Calculated properties

Calculations on the (111) Gd4Hf3O12 surface in P-1, triclinic (top layer O, then O and O, from the bulk band edges) with r²SCAN yield an electron affinity of 1.70 eV. Calculations on the (011) face of montroydite (HgO) (top layer O, then 2 Hg, from the bulk band edges) with r2SCAN+rVV10 yield an electron affinity of 5.04 eV. Calculations on the (10-11) La5Si3O13 surface in P6_3/m, hexagonal (top layer half a plane of O, then La, O, half a plane of O and LaSiO, from the bulk band edges) with r²SCAN yield an electron affinity of 2.68 eV. With HSE06, we obtain for the (001) Hf(SeO3)2 surface in P2_1/c, monoclinic (top layer Se (out of SeO), then O, O (out of SeO) and O, from the bulk band edges) an electron affinity of 1.79 eV. With r²SCAN, we obtain for the (10-10) hexagonal PuH3 surface in P6_3/mmc, hexagonal (top layer half a plane of H, then PuH2, from the bulk band edges) an electron affinity of 3.80 eV. Calculations on the (010) Mn2CrSbO6 surface in P2_1/c, monoclinic (top layer 2 O, then MnO, from the bulk band edges) with r2SCAN+U yield an electron affinity of 3.18 eV. Calculations on the (111) half-Heusler YPdBi surface (top layer Y, then Pd, from the bulk band edges) with r²SCAN yield an electron affinity of 2.81 eV. With HSE06, we obtain for the (001) ZnInGaTeSe3 surface in P1, triclinic (top layer half a plane of Te, then Se, from the bulk band edges) an electron affinity of 4.30 eV. Calculations on the (001) KAgF4 surface in I4/mcm, tetragonal (top layer half a plane of Ag, then 2 F, from the bulk band edges) with r²SCAN yield an electron affinity of 7.26 eV. With HSE06, we obtain for the (100) NaAlI4 surface in Pnma, orthorhombic (top layer 2 I, then Na, from the bulk band edges) an electron affinity of 2.35 eV. With HSE06, we obtain for the (10-11) surface of La3SnO6 in R-3 (ending in O over La, from the bulk band edges) an electron affinity of 0.52 eV. Calculations on the (110) Gd2US5 surface in Pnma, orthorhombic (top layer S, then 2 S, from the bulk band edges) with r²SCAN yield an electron affinity of 4.50 eV. Calculations on the (10-11) huntite-type YSc3(BO3)4 surface (top layer O, then O and B, from the bulk band edges) with r²SCAN yield an electron affinity of 2.25 eV. Calculations on the (001) ordered Ba0.5Sr0.5O2 surface in C2/m, monoclinic (top layer O, then Ba, from the bulk band edges) with r²SCAN yield an electron affinity of -0.36 eV. With r²SCAN, we obtain for the (231) surface of BeB2C2 in Pmmn (ending in BeB4 over BeC4 and BeB4, from the bulk band edges) an electron affinity of 4.45 eV. Calculations on the (001) surface of YAl7N8 in Cm (ending in YAlN2 over Al2N2, from the bulk band edges) with HSE06 yield an electron affinity of -0.68 eV. Calculations on the (100) defect chalcopyrite ZnIn2Se4 surface (top layer Se, then Se and ZnIn2, from the bulk band edges) with HSE06 yield an electron affinity of 4.97 eV. Calculations on the (010) Ba4CoNbO8 surface in Cmmm, orthorhombic (top layer O, then Ba2O, from the bulk band edges) with r2SCAN+U yield an electron affinity of 1.40 eV. With HSE06, we obtain for the (10-14) Na2Ta4O11 surface in R-3c, rhombohedral (top layer O, then Na, from the bulk band edges) an electron affinity of 3.34 eV. With HSE06, we obtain for the (001) MgHg2Cd2Se5 surface in I-4m2, tetragonal (top layer half a plane of Hg, then Se and Cd, from the bulk band edges) an electron affinity of 4.83 eV. With r²SCAN, we obtain for the (001) orthorhombic BaNb2O6 surface in C222_1, orthorhombic (top layer half a plane of O, then O, from the bulk band edges) an electron affinity of 4.05 eV. Calculations on the (010) Mg2GaPN4 surface in Pmn2_1, orthorhombic (top layer 2 Mg, then 2 N, from the bulk band edges) with r²SCAN yield an electron affinity of 1.37 eV. With r2SCAN+rVV10, we obtain for the (100) surface of BaMgBiF in P4/nmm (ending in BaMgBiF over BaMgBiF, from the bulk band edges) an electron affinity of 2.28 eV. Calculations on the (001) Ca5Sb2As2 surface in Cmce, orthorhombic (top layer 2 Ca, then Sb, from the bulk band edges) with HSE06 yield an electron affinity of 2.35 eV. With HSE06, we obtain for the (011) SrZr(PO4)2 surface in P-1, triclinic (top layer O, then 2 O, from the bulk band edges) an electron affinity of 2.66 eV. With r²SCAN, we obtain for the (101) surface of Sr2CuO3 in Immm (ending in Sr over O, from the bulk band edges) (remark: The ionisation energy lies outside the usual range, so it may be wrong) an electron affinity of 0.54 eV. Calculations on the (110) surface of Ba2CePtO6 in Fm-3m (ending in 2 O over Ba2CePtO2, from the bulk band edges) with r²SCAN yield an electron affinity of 4.22 eV. With r2SCAN+rVV10, we obtain for the (101) AuAlSe2 surface in P4_2/m, tetragonal (top layer Se, then AlSe, from the bulk band edges) an electron affinity of 3.52 eV. Calculations on the (10-10) surface of Ba7Nb(BO3)6 in R-3 (ending in 2 O over BaB2O, from the bulk band edges) with r²SCAN yield an electron affinity of 1.17 eV. Calculations on the (101) ordered Ge0.75Si0.25 surface in P-4m2, tetragonal (top layer GeSi, then 2 Ge, from the bulk band edges) with HSE06 yield an electron affinity of 4.15 eV. Calculations on the (010) Ba2SiS4 surface in Pnma, orthorhombic (top layer half a plane of S, then Ba2SiS2, from the bulk band edges) with HSE06 yield an electron affinity of 2.19 eV. Calculations on the (11-1) surface of Cu2ZnSiTe3S in Cm (ending in half a plane of Zn over Te, from the bulk band edges) with r²SCAN yield an electron affinity of 3.80 eV.